Simulation summary

With DD-RSH-CAM, we obtain for an interstitial molybdenum atom in zircon-type ZrSiO4 a nearest-neighbor Mo-O distance (charge state 0) of 2.14 Å and a nearest-neighbor Mo-O distance (charge state -2) of 2.12 Å.